Simulation summary

PBE+D3(BJ) predicts that a two-dimensional (2D) nanosheet of WS2 (two layers, turned 180°, S over W) has an electron affinity of 3.9 eV.

PBE+D3(BJ) predicts that a two-dimensional (2D) nanosheet of PtSSe (two layers, turned 180°, Se over S) (remark: doubtful) has an electron affinity of 5.4 eV.